compound  symmetry  system  functional  result
K3NiO2  P42/mnm  -  r2SCAN+rVV10  maximum site-projected spin moment 0.846 μB
LiSr2Fe2N3  C2/c  -  TASK  maximum site-projected spin moment 3.061 μB
Cr2TeO6  -  (001) film, about 9 Å thick, with Se for the outermost O  HSE12s  maximum site-projected spin moment 2.713 μB
Mn2CoO6  P-31m  -  r2SCAN-L  maximum site-projected spin moment 2.760 μB
(001) orthorhombic dysprosium aluminate surface  -  5.2 Å film  PBEsol+SOC  maximum site-projected spin moment 4.717 μB; maximum magnitude of the site-projected orbital moment 2.838 μB
Pt2Ni3Cu5  P-6m2  Au substituting for Pt, 16.7% Au  r2SCAN meta-GGA  maximum site-projected spin moment 0.437 μB
CuCdAlS3  Cm  neutral Cd vacancy (V_Cd), 36-atom cell  Hartree-Fock  maximum site-projected spin moment 0.567 μB
SrCoSeO6  P312  -  r2SCAN meta-GGA  maximum site-projected spin moment 0.656 μB